In-Zn-O in the amorphous phase (In:Zn at. ratio 1:2), O atom (bonded to 1 In and 3 Zn; 3.48 Å from the defect) at an O vacancy holding one H (charge -1; as H on metal; the missing O was bonded to 4 Zn; nearest metals Zn at 1.7 Å, Zn at 1.7 Å, Zn at 1.9 Å, Zn at 2.3 Å and Zn at 3.2 Å); LAK on r²SCAN geometries (remark: such values missed their lab check; a learned potential made the glass; it may ionize in a larger cell; metals trap two of the electrons, and in HSE06 such forms are almost never as stable as charge +1); oxygen-17 quadrupolar coupling C_Q: 4.52 MHz
amorphous InGaZnO_x (In/Ga/Zn molar ratio 2/3/1), O atom (bonded to 2 Ga; 3.48 Å from the defect) at interstitial H (charge -1; as a hydroxyl; nearest metals Ga at 2.4 Å, Ga at 2.8 Å, Zn at 2.8 Å, In at 2.9 Å and In at 3.1 Å); HSE06 on r²SCAN geometries (remark: such values missed their lab check; a learned potential made the glass; it may ionize in a larger cell; metals trap two of the electrons, and in HSE06 such forms are almost never as stable as charge +1; includes a lasting rearrangement of the glass; the sign means little, as η is near 1); oxygen-17 quadrupolar coupling C_Q: 4.62 MHz
amorphous InGaZnO_x (In/Ga/Zn molar ratio 1/4/1), O atom (bonded to 1 In and 2 Ga; 3.32 Å from the defect) at interstitial H (charge +1; as a hydroxyl; nearest metals Zn at 2.4 Å, Ga at 2.5 Å, Ga at 2.5 Å, In at 2.7 Å and In at 2.8 Å); HSE06 on r²SCAN geometries (remark: such values missed their lab check; a learned potential made the glass); oxygen-17 quadrupolar coupling C_Q: 5.54 MHz
Ga-Zn-O in the amorphous phase (Ga:Zn at. ratio 1:5), O atom (bonded to 4 Zn; 2.75 Å from the defect) at interstitial H (charge -1; as H on metal; nearest metals Zn at 1.6 Å, Zn at 1.7 Å, Ga at 3.3 Å, Zn at 3.4 Å and Zn at 3.5 Å); r2SCAN meta-GGA (remark: such values missed their lab check; a learned potential made the glass; usually not the lowest form at this charge; includes a lasting rearrangement of the glass); oxygen-17 quadrupolar coupling C_Q: -1.93 MHz; electric-field-gradient (EFG) asymmetry η: 0.64
amorphous In2O3, O atom (bonded to 3 In; 3.19 Å from the defect) at an O vacancy with one H 2.8 Å away (charge -1; as H on metal; the missing O was bonded to 4 In; the metals nearest to the vacant site are In at 1.8 Å, In at 2.1 Å, In at 2.1 Å, In at 2.6 Å and In at 3.7 Å); LAK on r²SCAN geometries (remark: such values missed their lab check; a learned potential made the glass; it may ionize in a larger cell; metals trap two of the electrons, and in HSE06 such forms are almost never as stable as charge +1); oxygen-17 quadrupolar coupling C_Q: 4.95 MHz
Ga2O3 (amorphous), O atom (bonded to 3 Ga at 1.83 to 1.89 Å) (the 3rd highest in coupling of 3 such), defect-free, quenched sample 6; r²SCAN with semicore states (remark: such values missed their lab check; a learned potential made the glass); oxygen-17 quadrupolar coupling C_Q: 6.02 MHz
amorphous InGaZnO_x (In/Ga/Zn molar ratio 3/2/1), O atom (of a hydroxyl; neighbours Ga at 1.90 Å (which has 4 O), Zn at 2.00 Å (5 O); H at 1.000 Å; 1.0 Å from the defect) at interstitial H (charge +1; as a hydroxyl; nearest metals Ga at 2.2 Å, Ga at 2.4 Å, Zn at 2.5 Å, In at 3.0 Å and In at 3.0 Å); r2SCAN meta-GGA (remark: such values missed their lab check; a learned potential made the glass); oxygen-17 quadrupolar coupling C_Q: 5.89 MHz; electric-field-gradient (EFG) asymmetry η: 0.49
In-Ga-O in the amorphous phase (In:Ga at. ratio 1:2), O atom (bonded to 3 Ga; 1.90 Å from the defect) at an O vacancy holding one H (charge -1; as H on metal; the missing O was bonded to 1 In and 3 Ga; nearest metals Ga at 1.7 Å, Ga at 1.9 Å, Ga at 2.2 Å, In at 2.5 Å and Ga at 3.4 Å); LAK on r²SCAN geometries (remark: such values missed their lab check; a learned potential made the glass; it may ionize in a larger cell; metals trap two of the electrons, and in HSE06 such forms are almost never as stable as charge +1); oxygen-17 quadrupolar coupling C_Q: 5.23 MHz
Ga-Zn-O in the amorphous phase (Ga:Zn at. ratio 1:1), O atom (bonded to 1 Ga and 2 Zn; 3.64 Å from the defect) at an O vacancy (charge +2; the missing O was bonded to 3 Ga; nearest metals Ga at 1.8 Å, Ga at 2.2 Å, Ga at 2.5 Å, Zn at 2.9 Å and Zn at 3.8 Å); LAK on r²SCAN geometries (remark: such values missed their lab check; a learned potential made the glass; includes a lasting rearrangement of the glass); oxygen-17 quadrupolar coupling C_Q: 5.25 MHz
In-Zn-O in the amorphous phase (In:Zn at. ratio 2:1), O atom (bonded to 3 In and 1 Zn; 2.67 Å from the defect) at an O vacancy holding two H (charge +2; as one H on metal and a hydroxyl; the missing O was bonded to 4 In; nearest metals In at 1.9 Å, In at 2.0 Å, In at 2.4 Å, In at 2.6 Å and In at 3.3 Å); LAK on r²SCAN geometries (remark: such values missed their lab check; a learned potential made the glass; includes a lasting rearrangement of the glass; the sign means little, as η is near 1); oxygen-17 quadrupolar coupling C_Q: 2.29 MHz
amorphous InGaZnO_x (In/Ga/Zn molar ratio 1/1/2), O atom (bonded to 1 In, 1 Ga and 1 Zn; 3.14 Å from the defect) at interstitial H (charge +1; as a hydroxyl; nearest metals Ga at 2.5 Å, In at 2.7 Å, Zn at 2.7 Å, Zn at 2.7 Å and Zn at 2.9 Å); HSE06 on r²SCAN geometries (remark: such values missed their lab check; a learned potential made the glass); oxygen-17 quadrupolar coupling C_Q: 5.34 MHz
In-Zn-O in the amorphous phase (In:Zn at. ratio 5:1), O atom (bonded to 3 In; 3.53 Å from the defect) at an O vacancy holding one H (charge -1; as H on metal; the missing O was bonded to 4 In; nearest metals In at 1.9 Å, In at 2.0 Å, In at 2.3 Å, In at 2.9 Å and Zn at 3.7 Å); r2SCAN meta-GGA (remark: such values missed their lab check; a learned potential made the glass; it may ionize in a larger cell; metals trap two of the electrons, and in HSE06 such forms are almost never as stable as charge +1); oxygen-17 quadrupolar coupling C_Q: 4.16 MHz; electric-field-gradient (EFG) asymmetry η: 0.33